{"formula": "tetragonal LiCuAl2Se4", "sg": "I-4", "xc": "DFT-PBEsol", "cell volume per atom [A^3/atom]": 22.0}
{"formula": "rhombohedral In3Al2AsSb4", "sg": "R3m", "case": "at 0.5 gigapascals", "xc": "PET-MAD-S 1.6+D3(BJ) (machine-learned potential)", "cell volume per atom [A^3/atom]": 30.5}
{"formula": "rhombohedral In7P3Bi2Sb2", "sg": "R3m", "xc": "PET-OMAD-S (machine-learned potential)", "cell volume per atom [A^3/atom]": 31.2}
{"formula": "tetragonal SrMgAl3", "sg": "I-4m2", "xc": "DFT-r2SCAN", "cell volume per atom [A^3/atom]": 23.6}